Calculated properties

crystal	theory	remark	energy change of the surface reaction, each species adsorbed on its own [eV]
the reaction MoO2* → MoO* + O* on Si-terminated hexagonal MoSi2(10-11)	r2SCAN+rVV10//rev-vdW-DF2	this method puts whole depositions too far uphill	0.33
dissociation of adsorbed SiF3CH3 into SiF2CH3* and F* on Si-terminated CoSi2(111)	RPBE//rev-vdW-DF2	not checked against measurements	0.18
CH3N(C)CH2* -> CH2N(C)CH2* + H* on δ-Ni2Si(100) with Ni termination, in the b < a < c setting	r2SCAN+rVV10//rev-vdW-DF2	not checked against measurements	0.25
elementary step CCH2CH2C* + * → CCH2CHC* + H* on Ir(111)	RPBE//rev-vdW-DF2	not checked against measurements	0.43